1. 3C-SiC in F-43m, ruthenium-on-silicon substitution (Ru_Si), 3C polytype, charge +1, spin 1/2, about D2d symmetry, nucleus: Si with 4 C at 1.88 to 1.89 Å, 6.17 Å from the atom with the most spin, mean of 4 alike: DFT-HSE06 (remark: the isotropic part lacks core polarization) isotropic ²⁹Si hyperfine coupling a -1.65 MHz, axial ²⁹Si hyperfine coupling b (A∥ = a + 2b) -0.32 MHz
2. diamond cubic Si in Fd-3m, Au on Si's site next to interstitial Cr, charge -1, spin 2, about Cs symmetry, nucleus: Si with 4 Si at 2.32 to 2.36 Å, 4.83 Å from the atom with the most spin: DFT-HSE06 (remark: sensitive to the k-mesh; the isotropic part lacks core polarization) isotropic ²⁹Si hyperfine coupling a -13.7 MHz, axial ²⁹Si hyperfine coupling b (A∥ = a + 2b) -0.74 MHz